Calculated properties

Task: estimate the binary-encounter-Bethe (BEB) theory on Hartree-Fock orbitals with an ωB97M-V threshold result for gaseous RhF(NH2) (name: amidofluororhodium) (remark: not checked against measurements; its ionization threshold is unsure; Hartree-Fock's electronic state may differ from DFT's; a ground state's spin is unsure).
Answer: electron-impact ionization rate coefficient (Maxwellian electrons, kT = 2 eV) 1.5e-16 m³/s, electron-impact ionization rate coefficient (Maxwellian electrons, kT = 3 eV) 1.3e-15 m³/s, electron-impact ionization rate coefficient (Maxwellian electrons, kT = 5 eV) 8.7e-15 m³/s and electron-impact ionization rate coefficient (Maxwellian electrons, kT = 10 eV) 4.8e-14 m³/s

Task: estimate the binary-encounter-Bethe (BEB) theory on Hartree-Fock orbitals with an ωB97M-V threshold result for gaseous CH2NH2 (name: aminomethyl radical) (remark: not checked against measurements).
Answer: electron-impact ionization rate coefficient (Maxwellian electrons, kT = 2 eV) 4.2e-16 m³/s, electron-impact ionization rate coefficient (Maxwellian electrons, kT = 3 eV) 2e-15 m³/s, electron-impact ionization rate coefficient (Maxwellian electrons, kT = 5 eV) 9.2e-15 m³/s and electron-impact ionization rate coefficient (Maxwellian electrons, kT = 10 eV) 4e-14 m³/s

Task: estimate the binary-encounter-Bethe (BEB) theory on Hartree-Fock orbitals with an ωB97M-V threshold result for gaseous SnCl(NH2)3 (name: triamidochlorotin) (remark: not checked against measurements).
Answer: electron-impact ionization rate coefficient (Maxwellian electrons, kT = 2 eV) 3.3e-16 m³/s, electron-impact ionization rate coefficient (Maxwellian electrons, kT = 3 eV) 2.8e-15 m³/s, electron-impact ionization rate coefficient (Maxwellian electrons, kT = 5 eV) 1.8e-14 m³/s and electron-impact ionization rate coefficient (Maxwellian electrons, kT = 10 eV) 9.7e-14 m³/s

Q: What does binary-encounter-Bethe (BEB) theory on Hartree-Fock orbitals with an ωB97M-V threshold give for gaseous SiHFI (name: fluoroiodosilyl radical) (remark: not checked against measurements)?
A: The electron-impact ionization rate coefficient (Maxwellian electrons, kT = 2 eV) is 4.2e-16 m³/s, the electron-impact ionization rate coefficient (Maxwellian electrons, kT = 3 eV) is 3e-15 m³/s, the electron-impact ionization rate coefficient (Maxwellian electrons, kT = 5 eV) is 1.7e-14 m³/s and the electron-impact ionization rate coefficient (Maxwellian electrons, kT = 10 eV) is 7.5e-14 m³/s.

Task: estimate the binary-encounter-Bethe (BEB) theory on Hartree-Fock orbitals with an ωB97M-V threshold result for gaseous Ga(SiCl3)Cl2 (name: dichloro(trichlorosilyl)gallium) (remark: not checked against measurements).
Answer: electron-impact ionization rate coefficient (Maxwellian electrons, kT = 2 eV) 2.5e-16 m³/s, electron-impact ionization rate coefficient (Maxwellian electrons, kT = 3 eV) 2.7e-15 m³/s, electron-impact ionization rate coefficient (Maxwellian electrons, kT = 5 eV) 2.2e-14 m³/s and electron-impact ionization rate coefficient (Maxwellian electrons, kT = 10 eV) 1.3e-13 m³/s

Task: estimate the binary-encounter-Bethe (BEB) theory on Hartree-Fock orbitals with an ωB97M-V threshold result for gaseous MoF4Cl2 (name: dichlorotetrafluoromolybdenum) (remark: not checked against measurements; Hartree-Fock's electronic state may differ from DFT's).
Answer: electron-impact ionization rate coefficient (Maxwellian electrons, kT = 2 eV) 8.3e-17 m³/s, electron-impact ionization rate coefficient (Maxwellian electrons, kT = 3 eV) 1e-15 m³/s, electron-impact ionization rate coefficient (Maxwellian electrons, kT = 5 eV) 9.1e-15 m³/s and electron-impact ionization rate coefficient (Maxwellian electrons, kT = 10 eV) 6.2e-14 m³/s

Task: estimate the binary-encounter-Bethe (BEB) theory on Hartree-Fock orbitals with an ωB97M-V threshold result for gaseous YCl2(NHMe) (name: dichloro(methylamido)yttrium) (remark: not checked against measurements; Hartree-Fock's electronic state may differ from DFT's).
Answer: electron-impact ionization rate coefficient (Maxwellian electrons, kT = 2 eV) 4e-16 m³/s, electron-impact ionization rate coefficient (Maxwellian electrons, kT = 3 eV) 3.3e-15 m³/s, electron-impact ionization rate coefficient (Maxwellian electrons, kT = 5 eV) 2.2e-14 m³/s and electron-impact ionization rate coefficient (Maxwellian electrons, kT = 10 eV) 1.1e-13 m³/s

Q: What does binary-encounter-Bethe (BEB) theory on Hartree-Fock orbitals with an ωB97M-V threshold give for gaseous FeI2(CO)4 (name: tetracarbonyldiiodoiron) (remark: not checked against measurements; Hartree-Fock's electronic state may differ from DFT's)?
A: The electron-impact ionization rate coefficient (Maxwellian electrons, kT = 2 eV) is 1.3e-15 m³/s, the electron-impact ionization rate coefficient (Maxwellian electrons, kT = 3 eV) is 7.9e-15 m³/s, the electron-impact ionization rate coefficient (Maxwellian electrons, kT = 5 eV) is 4e-14 m³/s and the electron-impact ionization rate coefficient (Maxwellian electrons, kT = 10 eV) is 1.7e-13 m³/s.

Q: What does binary-encounter-Bethe (BEB) theory on Hartree-Fock orbitals with an ωB97M-V threshold give for gaseous BCl(OH) (name: chloro(hydroxo)boron) (remark: not checked against measurements)?
A: The electron-impact ionization rate coefficient (Maxwellian electrons, kT = 2 eV) is 2e-16 m³/s, the electron-impact ionization rate coefficient (Maxwellian electrons, kT = 3 eV) is 1.4e-15 m³/s, the electron-impact ionization rate coefficient (Maxwellian electrons, kT = 5 eV) is 8.5e-15 m³/s and the electron-impact ionization rate coefficient (Maxwellian electrons, kT = 10 eV) is 4.4e-14 m³/s.

Q: What does binary-encounter-Bethe (BEB) theory on Hartree-Fock orbitals with an ωB97M-V threshold give for gaseous SbH2(NCO) (name: dihydrido(isocyanato)antimony) (remark: not checked against measurements)?
A: The electron-impact ionization rate coefficient (Maxwellian electrons, kT = 2 eV) is 2.3e-16 m³/s, the electron-impact ionization rate coefficient (Maxwellian electrons, kT = 3 eV) is 1.8e-15 m³/s, the electron-impact ionization rate coefficient (Maxwellian electrons, kT = 5 eV) is 1.2e-14 m³/s and the electron-impact ionization rate coefficient (Maxwellian electrons, kT = 10 eV) is 6.1e-14 m³/s.

Task: estimate the binary-encounter-Bethe (BEB) theory on Hartree-Fock orbitals with an ωB97M-V threshold result for gaseous Zn(SiMe3) (name: (trimethylsilyl)zinc) (remark: not checked against measurements).
Answer: electron-impact ionization rate coefficient (Maxwellian electrons, kT = 2 eV) 1.6e-15 m³/s, electron-impact ionization rate coefficient (Maxwellian electrons, kT = 3 eV) 7.2e-15 m³/s, electron-impact ionization rate coefficient (Maxwellian electrons, kT = 5 eV) 3.2e-14 m³/s and electron-impact ionization rate coefficient (Maxwellian electrons, kT = 10 eV) 1.3e-13 m³/s

Task: estimate the binary-encounter-Bethe (BEB) theory on Hartree-Fock orbitals with an ωB97M-V threshold result for gaseous SnF2Cl2 (name: dichlorodifluorotin) (remark: not checked against measurements).
Answer: electron-impact ionization rate coefficient (Maxwellian electrons, kT = 2 eV) 6.3e-17 m³/s, electron-impact ionization rate coefficient (Maxwellian electrons, kT = 3 eV) 8.5e-16 m³/s, electron-impact ionization rate coefficient (Maxwellian electrons, kT = 5 eV) 8.1e-15 m³/s and electron-impact ionization rate coefficient (Maxwellian electrons, kT = 10 eV) 5.4e-14 m³/s